Calculated properties

compound, symmetry, method, magnetization M [μB/atom]
CaPdIn4, Cmcm, r2SCAN+rVV10, 0.00
Na6O6Te, "P21/c, monoclinic", r2SCAN, 0.00
GeTeZr2, "P63/mmc, hexagonal", r2SCAN, 0.00
Ag2InBS4, I-4, r2SCAN+rVV10, 0.00
hexagonal O3TiZn, -, r2SCANh, 0.00
GaIn3O6, "R-3, rhombohedral", HSE06, 0.00
Ge2O7Y2, "P41212, tetragonal", HSEsol, 0.00
N2V3, "P31m, trigonal", r2SCAN, 0.04